formula, space group, case, method, result
rhombohedral CaY2Al9, "R-3m, No. 166", "Lu_Y, 1 of 8 replaced", DFT-r2SCAN, electronic DOS in a window of about ±0.4 eV centered on the Fermi energy 0.421 states/eV per atom
D022 TaAl3, I4/mmm, -, DFT (LDA), electronic DOS in a window of about ±0.4 eV centered on the Fermi energy 0.193 states/eV per atom
rhombohedral Ga2B5N6P, "R3m, No. 160", -, DFT (LDA), electronic DOS in a window of about ±0.4 eV centered on the Fermi energy 0.041 states/eV per atom
trigonal PtNiAl3, "P3m1, No. 156", "Pb_Pt (site 2 of 3), 1 of 12 replaced", DFT-r2SCAN, electronic DOS in a window of about ±0.4 eV centered on the Fermi energy 0.210 states/eV per atom
hexagonal TaSe2 (tantalum(IV) selenide), "P-6m2, No. 187", -, r²SCAN+D3(BJ), electronic DOS in a window of about ±0.4 eV centered on the Fermi energy 0.626 states/eV per atom
Co3Ga4, R-3m, "Ru substituting for Co (11-fold site), 1 in 12", DFT-HSE06, electronic DOS in a window of about ±0.4 eV centered on the Fermi energy 0.424 states/eV per atom
trigonal Pt3Pd3Ge2Si, "P3, No. 143", -, DFT-PBEsol, electronic DOS in a window of about ±0.4 eV centered on the Fermi energy 0.207 states/eV per atom
hexagonal Mg2RhGa, "P6_3/mmc, No. 194", -, GAM, electronic DOS in a window of about ±0.4 eV centered on the Fermi energy 0.497 states/eV per atom
MgCoGe, P4/nmm, "Rh substituting for Co, 1 in 8", AM05, electronic DOS in a window of about ±0.4 eV centered on the Fermi energy 0.600 states/eV per atom
tetragonal Mn4FeNi15, "P4/mmm, No. 123", -, DFT-PBEsol, electronic DOS in a window of about ±0.4 eV centered on the Fermi energy 1.009 states/eV per atom; spin polarisation in the vicinity of the Fermi level 6.02 %; maximum atom-resolved spin moment 3.135 μ_B
Sr2CaNi7B2, C2/m, -, DFT-PBEsol, electronic DOS in a window of about ±0.4 eV centered on the Fermi energy 0.386 states/eV per atom
monoclinic Y6As5S, "C2/m, No. 12", -, WC, electronic DOS in a window of about ±0.4 eV centered on the Fermi energy 0.180 states/eV per atom